DFT results

| Formula | Space group | Method | Remark | Calculated bandgap [eV] | expt. |
|---|---|---|---|---|---|
| spinel Er<sub>2</sub>CdS<sub>4</sub> | - | HSE | 4f levels left out | 2.1 | band gap 1.8 eV (spinel) |
| CsTl<sub>4</sub>Bi<sub>2</sub> | Cmmm | r2SCAN+rVV10 | - | 0.0 | - |
| Lu<sub>4</sub>Zr<sub>3</sub>O<sub>12</sub> | P-1 | HSE | - | 5.9 | - |
| Na<sub>3</sub>LaTa<sub>4</sub>O<sub>12</sub>F<sub>2</sub> | R-3m | r²SCAN | - | 4.2 | - |
| Cu<sub>3</sub>SbTe<sub>3</sub> | R-3 | r2SCAN+rVV10 | - | 0.4 | - |
| MnSn | P6/mmm | r²SCAN | - | 0.0 | - |
| Cu<sub>4</sub>CdSi<sub>2</sub>S<sub>7</sub> | Cc | HSE | - | 2.6 | - |
| PrZrO<sub>2</sub>N | P2<sub>1</sub>/c | HSE | 4f levels left out | 3.2 | - |